First-principles data

crystal	space group	case	method	result
Hf2CN	I41/amd	P substituting for N, 1 in 8	r²SCAN	a-axis length 4.624 angstrom; cell parameter along the c axis 9.309 angstrom; average distance from the dopant site to its 6 nearest neighbors 2.436 angstrom; ΔV/V (per-atom volumes) 3.260 %
Ti3TaGa2C2	P3m1	-	r²SCAN	a-axis length 3.071 angstrom; cell parameter along the c axis 13.44 angstrom; ρ 7.386 g/cc; mean nearest-neighbour distance 2.290 angstrom; shortest interatomic distance d_min 2.103 angstrom
CdSn2O2Br2	C2/m	-	r2SCAN+rVV10	a-axis length 12.57 angstrom; lattice parameter b 3.726 angstrom; cell parameter along the c axis 8.279 angstrom; ρ 5.728 g/cc; mean nearest-neighbour distance 2.346 angstrom; angle between the a and c axes of the conventional cell 125.9 degrees
Pd2Te3	R-3c	sulfur substitutional on tellurium, site fraction 1/18	PBEsol	a-axis length 7.067 angstrom; cell parameter along the c axis 16.15 angstrom; average distance from the dopant site to its 4 nearest neighbors 2.499 angstrom; ΔV/V (per-atom volumes) -1.442 %
Ba2LaNbO6	C2/m	-	PBEsol	a-axis length 10.43 angstrom; lattice parameter b 6.040 angstrom; cell parameter along the c axis 6.132 angstrom
VNbCSn	P-3m1	zirconium substitutional on vanadium, site fraction 1/8	r²SCAN	a-axis length 3.214 angstrom; cell parameter along the c axis 13.47 angstrom; average distance from the dopant site to its 3 nearest neighbors 2.251 angstrom; ΔV/V (per-atom volumes) 2.177 %
NaSnF2Cl	P21/m	-	HSE06	a-axis length 6.324 angstrom; lattice parameter b 3.946 angstrom; cell parameter along the c axis 8.084 angstrom
RuAl5	I4/mcm	Pd substituting for Ru, 1 in 8	r²SCAN	a-axis length 6.402 angstrom; cell parameter along the c axis 9.703 angstrom; average distance from the dopant site to its 10 nearest neighbors 2.628 angstrom; ΔV/V (per-atom volumes) 0.239 %
Mo3VSe4Te4	P3m1	sulfur substitutional on tellurium (site 4 of 4), x_S = 8.33%	r2SCAN+rVV10	a-axis length 3.415 angstrom; cell parameter along the c axis 27.05 angstrom; average distance from the dopant site to its 3 nearest neighbors 2.410 angstrom; ΔV/V (per-atom volumes) -1.100 %
La2Pd2Pb	P4/mbm	platinum substitutional on palladium, site fraction 1/12	r²SCAN	a-axis length 8.044 angstrom; cell parameter along the c axis 3.913 angstrom; average distance from the dopant site to its 9 nearest neighbors 3.082 angstrom; ΔV/V (per-atom volumes) 0.026 %
MgZnSn	Cmc21	cadmium substitutional on zinc, site fraction 1/8	r²SCAN	a-axis length 4.494 angstrom; lattice parameter b 7.806 angstrom; cell parameter along the c axis 7.363 angstrom; average distance from the dopant site to its 7 nearest neighbors 2.892 angstrom; ΔV/V (per-atom volumes) 1.885 %
LiYMo3O8	P3m1	N substituting for O (next to 1 Li), 1 in 24	r²SCAN	a-axis length 5.781 angstrom; cell parameter along the c axis 5.187 angstrom; average distance from the dopant site to its nearest neighbor 1.957 angstrom; ΔV/V (per-atom volumes) 0.246 %
SrPdAgGe2	I-4m2	gallium substitutional on germanium, site fraction 1/10	r²SCAN	a-axis length 4.464 angstrom; cell parameter along the c axis 10.33 angstrom; average distance from the dopant site to its 5 nearest neighbors 2.576 angstrom; ΔV/V (per-atom volumes) 0.161 %
Ga13Pb2Al10N25	P1	distant pair	HSE06	a-axis length 7.806 angstrom; lattice parameter b 9.558 angstrom; cell parameter along the c axis 9.566 angstrom; shortest Pb–Pb distance 5.396 angstrom
full-Heusler Co2MnGa	-	rhodium substitutional on cobalt, site fraction 1/16	PBEsol	a-axis length 5.658 angstrom; average distance from the dopant site to its 8 nearest neighbors 2.505 angstrom; ΔV/V (per-atom volumes) 1.319 %
hexagonal GdInO3	-	silver substitutional on indium, site fraction 1/6	PBEsol	a-axis length 6.355 angstrom; cell parameter along the c axis 12.17 angstrom; average distance from the dopant site to its 5 nearest neighbors 2.123 angstrom; ΔV/V (per-atom volumes) -0.359 %